DFT results

We ran r2SCAN on Sᵢ in platinum (Pt) (Fm3̄m) (most stable site, S next to 4 Pt) (remark: run without spin, though r2SCAN would give the crystal moments) and found that its ħω_min of the three S normal modes (frozen host) is 60 meV, its second-lowest of the three local vibrational mode energies of S (host atoms fixed) is 60 meV and its highest S vibrational frequency ħω in the rigid-lattice approximation is 60 meV.